First-principles data

DFT-LDA predicts that HfZrCN (space group Cm) (+0.8% strain applied along the [100] axis) has a lattice parameter along the a axis of 10.77 angstrom, a lattice constant b of 3.214 angstrom, a c-axis length of 9.114 angstrom, a mass density of 10.35 g/cm3, a mean NN distance of 2.264 angstrom and a shortest C–neighbor distance in the first coordination shell of 2.245 angstrom.
PBE+D3(BJ) predicts that CaMgPBr (space group R3m) has a lattice parameter along the a axis of 4.050 angstrom, a c-axis length of 20.07 angstrom, a mass density of 3.062 g/cm3 and a mean NN distance of 2.728 angstrom.
DFT (PBE) predicts that ScTe2Sb3Se (space group R3m) has a lattice parameter along the a axis of 4.250 angstrom, a c-axis length of 39.51 angstrom, a mass density of 5.998 g/cm3, a mean NN distance of 2.948 angstrom, a shortest Sb–neighbor distance in the first coordination shell of 2.860 angstrom and a longest Sb–neighbour distance in the first coordination sphere of 3.254 angstrom.
DFT (PBE) gives InSn (space group Cmme) (at 1.5 GPa) a lattice parameter along the a axis of 4.550 angstrom, a lattice constant b of 4.548 angstrom, a c-axis length of 10.43 angstrom, a mass density of 7.189 g/cm3, a mean NN distance of 3.217 angstrom and a shortest In–neighbor distance in the first coordination shell of 3.217 angstrom.
DFT (PBE) predicts that Cd2HgS2Se (space group P3m1) (P = 2 GPa) has a lattice parameter along the a axis of 4.223 angstrom, a c-axis length of 20.68 angstrom, a mass density of 5.910 g/cm3, a mean NN distance of 2.575 angstrom, a shortest Se–neighbor distance in the first coordination shell of 2.624 angstrom and a longest Se–neighbour distance in the first coordination sphere of 2.656 angstrom.
DFT (PBE) gives Sr2TiRuO6 (space group I4/m) a lattice parameter along the a axis of 5.566 angstrom, a c-axis length of 7.913 angstrom, a mass density of 5.693 g/cm3 and a mean NN distance of 2.107 angstrom.
DFT (PBEsol) gives Mn2PCl (space group P3m1) (ferromagnetic (0001) sheets with alternating magnetization) (remark: doubtful) a lattice parameter along the a axis of 2.997 angstrom, a mass density of 4.934 g/cm3 and a mean NN distance of 2.244 angstrom.
PBE+D3(BJ) gives WMoSe4 (space group Pmma) (+1% biaxial strain in the (100) plane) a lattice parameter along the a axis of 12.71 angstrom, a lattice constant b of 3.313 angstrom, a c-axis length of 5.739 angstrom, a mass density of 8.189 g/cm3, a mean NN distance of 2.537 angstrom and a shortest W–neighbor distance in the first coordination shell of 2.535 angstrom.